Simulation summary

Task: estimate the r²SCAN result for LuAlF6 (space group C2/m).
Answer: mean atomic volume 14.6 Å³/atom

Task: estimate the r²SCAN+D4 result for ScTeI (space group Pmmn, no. 59) (orbitals: I Sc Te).
Answer: Te p contribution to the monolayer conduction band minimum 7 %

Task: estimate the r²SCAN result for Rb3BN2 (space group R-3c).
Answer: mean atomic volume 22.0 Å³/atom

In experiments on BN (R3m), the formation enthalpy is -247.6 kJ/mol, or -1.283 eV/atom (r-BN (rhombohedral), 298 K, derived from measured w-BN to r-BN transformation enthalpy, transformation enthalpy calorimetry).
Q: What does r²SCAN give for r-BN (space group R3m, no. 160)?
A: The ΔHf is -1.38 eV per atom.

Q: What does r²SCAN+U give for NaLi2FeF6 (space group R3, no. 146) (remark: the magnetic order is undecided)?
A: The net magnetic moment μ is 0.50 μB per atom.

Task: estimate the r²SCAN result for Tl2Se3 (space group C2/c, no. 15).
Answer: theoretical density 7.43 g cm⁻³, energy relative to competing phases 39 meV per atom and cohesive energy per atom 2.61 eV per atom

Q: What does GGA-PBEsol give for CuS (space group P-3m1, no. 164)?
A: The room-temperature resistivity is 29.7 μΩ cm.

Q: What does DD-RSH-CAM with spin-orbit coupling give for La4Ti3O12 (space group R-3, no. 148)?
A: The calculated minimum direct energy gap less the fundamental gap with the dielectric-dependent range-separated hybrid DD-RSH-CAM is 0.00 eV.

Q: What does r²SCAN+D4 give for I (space group I4/mmm, no. 139) (treated as non-magnetic)?
A: The ΔHf is 0.13 eV per atom.

Q: What does r²SCAN give for TiMoP4 (space group Cm, no. 8)?
A: The mean atomic volume is 15.0 Å³/atom.

Task: estimate the r²SCAN+rVV10 result for TlLaCd3Se5 (space group P3m1).
Answer: electron band mass 0.21 m_0

Q: What does a learned potential, harmonic, on a structure that the potential relaxed and DFT didn't give for Pd2CuGa (space group I4/mmm, no. 139)?
A: The MLIP-predicted lowest ω_opt(Γ) (< 0 if imaginary) is 124 1/cm, the highest zone-centre mode wavenumber from an ML force field neglecting LO/TO splitting is 227 1/cm, the lowest cell-doubling zone-boundary phonon frequency (MLIP, imaginary modes shown as negative) is 18 1/cm, the MLIP minimum phonon frequency ω_min (negative if imaginary, otherwise 0) is 0 1/cm, the MLIP maximum phonon frequency is 246 1/cm and the mean phonon frequency ⟨ω⟩ (MLIP) is 154 1/cm.